[HSE06@PBE] Hf3SSe5 [Cm, No. 8], two-dimensional (2D) nanosheet, 2L: computed E_g^dir = 1.508 eV